DFT results

Crystal & Theory & Shortest Si–Co bond length between adsorbate and surface [Å] & Shortest C–Si bond length between adsorbate and surface [Å] & Shortest C–Co bond length between adsorbate and surface [Å] & Longest C-C bond length in the adsorbate [Å] & Intramolecular C–Si bond length of the adsorbed species [Å] & Maximum Si–Cl bond distance in the adsorbate [Å] \\
\hline
cyclo[C(CH2CH3)(SiCl2)CHCHCHCH](ads) on CoSi2(110), Co/Si-terminated & rev-vdW-DF2 & 2.22 & 1.97 & 2.00 & 1.56 & 1.92 & 2.13 \\